First-principles data

reaction AlH3(N(CH3)3)* → AlH2(N(CH3)3)* + H* on Al/Ni-terminated NiAl(110) precovered with 3.2 PF3 per nm², 0.94 nm² cell
functional: rev-vdW-DF2
Al-H distance in the transition state (breaking bond): 2.18 Å
magnitude of the transition state's imaginary frequency (rigid slab): 214 cm-1
net Bader charge on the adsorbate in the transition state: 0.34 e
zero-point correction to the forward barrier: -0.04 eV